ScIn2GaO6 (P-6m2), (11-20) surface, 3.4 Å film / DFT (PBE) / electron affinity: 4.2 eV
ilmenite CdSnO3 (R-3), (0001) surface, 10.0 Å film / DFT (PBEsol) / electron affinity: 4.8 eV
chalcopyrite InGaP2 (I-42d), (110) surface, 4.0 Å film / DFT (PBEsol) / electron affinity: 3.8 eV
Mo4Se7S, sheet / DFT (PBEsol) (remark: doubtful) / electron affinity: 3.8 eV
rhombohedral ordered Mg0.5Zn0.5Se (R-3m), (10-10) face, 7.7 Å film / revPBE+D3(BJ) / electron affinity: 4.4 eV
orthorhombic ordered Hf0.25Zr0.75O2 (Immm), (001) face, 10.4 Å film / DFT-LDA / electron affinity: 4.7 eV
wurtzite ZnS (P63mc), (10-10) face, 13.3 Å film / PBE0@PBE / electron affinity: 3.2 eV; vs experiment: ZnS (phase not stated): electron affinity = 3.82 eV (300 K)
C, substitutional P atom (P_{C}) in a sheet, 1 in 32 / hybrid DFT (HSE06) / electron affinity: 3.8 eV